Simulation summary

- monoclinic HfO$_2$ (-111) surface after fluorination (18.3 × 10¹⁴ F atoms/cm²), Si atom (bonded to H and 3 N) of intact adsorbed SiH(NMe2)3, surface concentration Γ = 0.76 nm⁻²: PBEsol ΔSCF on r2SCAN+rVV10 geometries (remark: its lab check passed, but had no case like this; the surface is metastable, as it has a lower form; a bond of the surface opens) core-level Si 2p3/2 binding energy (from the vacuum level of the adsorbate-free surface, calibrated to one measured line) 108.98 eV
- rutile titanium dioxide (P4$_2$/mnm), Tc$_{Ti}$ defect, spin-1/2 center with charge +2 and roughly C2 symmetry: DD-PBE0 on HSE06 geometries net spin on all the O atoms 0.17 electrons, net spin on all the Tc atoms 0.77 electrons, net spin on all the Ti atoms 0.07 electrons
- amorphous In-Ga-Zn oxide (In:Ga:Zn = 5:1:6), Zn atom (bonded to 4 O; 2.41 Å from the defect) at interstitial H (charge -1; as a hydroxyl; nearest metals Zn at 2.4 Å, In at 2.4 Å, Zn at 2.4 Å, In at 2.5 Å and Zn at 2.9 Å): r2SCAN (remark: not checked against measurements; a learned potential made the glass; the structure isn't a minimum in HSE06; it may ionize in a larger cell; metals trap two of the electrons, and in HSE06 such forms are almost never as stable as charge +1; without the cell's charged background, about 0.2 eV higher per unit of positive charge; with the core hole its sign may differ) initial-state Zn 1s binding-energy shift (relative to its element's mean in the defect-free film) 0.11 eV, initial-state Zn 1s binding-energy shift (relative to the same atom without the defect) 0.18 eV
- MgO (Fm-3m), Ga on Mg's site next to Sc on Mg's site, in its lowest form at each charge: HSE06 (remark: not checked against measurements) transition level above valence band (0/-1) 6.42 eV, pressure coefficient of the transition level's height above the valence band (0/-1) 26 meV/GPa, pressure coefficient of the transition level's depth below the conduction band (0/-1) 38 meV/GPa
- reaction Ru(CH2CHCH2)2(cod)* → Ru(CH2CHCH2)(CH2CHCH)(cod)* + H* on Ru(0001) precovered with 7.5 O per nm², 1.59 nm² cell, cod: 1,5-cyclooctadiene: harmonic transition-state theory on rev-vdW-DF2 (remark: this method missed its lab check on clean surfaces' barriers; may be too fast, as any rise to the separated fragments isn't counted) log10 of the forward rate constant in s⁻¹ (200 °C) 6.8, log10 of the forward rate constant in s⁻¹ (300 °C) 7.8, log10 of the forward rate constant in s⁻¹ (400 °C) 8.6
- hydroxylated β-Ga2O3(010), with 5.8 terminal OH and 5.8 bridging OH per nm², surface Ga atom (bonded to 5 O; 1.6 Å below the adsorbate-free surface's top heavy atom) beside the adsorbed product of the step O-H* + Si2Cl6 → O-Si(SiCl3)Cl2* + HCl (SiCl3 = trichlorosilyl), coverage 0.73 per nm²: PBEsol ΔSCF on r2SCAN+rVV10 geometries (remark: its lab check passed, but had no case like this; its calibration, in a metal, may not carry over; the product may have lower forms) core-level Ga 2p3/2 binding energy (from the vacuum level of the adsorbate-free surface, calibrated to one measured line) 1122.55 eV
- monoclinic zirconia, Hg$_{Zr}$ defect, charge -1, spin 1/2, about C1 symmetry, nucleus: O with 2 Zr at 2.08 to 2.11 Å and 1 Hg at 2.20 Å, with the most spin: r2SCAN on HSE06 geometries (remark: this charge is never the stable one) quadrupole coupling eQVzz/h of ¹⁷O -6.86 MHz, net spin on the atom (in its Voronoi cell) 0.319 electrons
- a-SiO$_2$ with 1.4 free OH/nm², reaction Si(hfac)4* + 4 H* (on O) → Si vacancy holding 4 H + Si(hfac)4(g) at a top Si atom (originally bonded to 4 O), surface unit cell of 1.45 nm²: rev-vdW-DF2//r2SCAN+rVV10 (remark: not checked against measurements; a state may be metastable; another Si also takes a fifth neighbour, which the equation doesn't show; crowded by its periodic images; one patch of a glass that a learned potential made; the site is in a strained three-membered ring; the surface is metastable, as it has a lower form) desorption energy of the etch product 1.35 eV